Task: estimate the r2SCAN result for cubic AlRbF₃ (Fm3̄m).
Answer: volume 16.2 Å³ per atom

Experiment gives TiO2 (rutile, P42/mnm) a density of 4245 kg/m³ (calculated from lattice parameters) and a cohesive energy of 6.63 eV per atom.
Task: estimate the r2SCAN result for TiO2 (C2/m).
Answer: density 3.38 g/cm³, energy above competing phases 65 meV/atom and cohesive energy 6.72 eV/atom

Q: What does HSE06 give for triclinic PtAgF₆ (P1̄)?
A: The net magnetic moment is 0.00 μB per atom.

Q: What does r2SCAN+U give for triclinic V₂Fe₂O₇ (P1̄)?
A: The formation energy is -2.10 eV per atom.

Q: What does r2SCAN+rVV10 give for orthorhombic BiCu₃O₈Se₂Cl (Pmmn)?
A: The calculated band gap is 1.05 eV.

Task: estimate the HSE06 result for tetragonal LaLiTe₂ (I4₁/amd).
Answer: calculated band gap 1.79 eV

Task: estimate the r2SCAN+rVV10 result for cubic BaRbSb (F4̄3m).
Answer: density 3.94 g/cm³ and cohesive energy 2.86 eV/atom

Q: What does r2SCAN give for monoclinic Co₂BiSrO₆ (C2)?
A: The volume is 14.3 Å³ per atom.